Simulation summary

cyclo[CH2CH2CH2CHCH]* on Si-terminated tetragonal MoSi2(112) by rev-vdW-DF2 → adsorption-induced change in zero-point energy 0.05 eV, net QTAIM charge on the adsorbate -1.14 e, ΔΦ_ads at an area of 1.24 nm² per adsorbate -0.36 eV, highest harmonic vibrational frequency of the adsorbate 2992 cm-1
IrF6 on Ir(111) by rev-vdW-DF2 → adsorption-induced change in zero-point energy -0.02 eV, net QTAIM charge on the adsorbate -1.07 e, ΔΦ_ads at an area of 1.03 nm² per adsorbate 1.56 eV, highest harmonic vibrational frequency of the adsorbate 646 cm-1
Al(C2H5)F2 adsorbed on the Al/Ir-terminated IrAl(110) surface by rev-vdW-DF2 → adsorption-induced change in zero-point energy 0.02 eV, net QTAIM charge on the adsorbate -0.29 e, ΔΦ_ads at an area of 1.02 nm² per adsorbate -0.09 eV, highest harmonic vibrational frequency of the adsorbate 2979 cm-1
BHCl2 on Mo(111) by rev-vdW-DF2 → adsorption-induced change in zero-point energy -0.01 eV, net QTAIM charge on the adsorbate -0.90 e, ΔΦ_ads at an area of 1.2 nm² per adsorbate 0.17 eV, highest harmonic vibrational frequency of the adsorbate 2019 cm-1